Calculations on an unsupported 0.78-nm-thick nanosheet with (111) faces, made of RuAl (Pm3̄m) (9 atomic layers, both faces Al-terminated, 300 K, current along [10-1], by projection on atomic spheres) with r²SCAN yield a ballistic conductance projected onto layer 1 from the top (Al), normalised to the total of 2.9 %, a ballistic conductance projected onto layer 2 from the top (Ru), normalised to the total of 30.6 %, a ballistic conductance projected onto layer 3 from the top (Al), normalised to the total of 1.0 %, a ballistic conductance projected onto layer 4 from the top (Ru), normalised to the total of 15.2 % and a ballistic conductance projected onto layer 5 from the top (Al), normalised to the total of 0.7 %.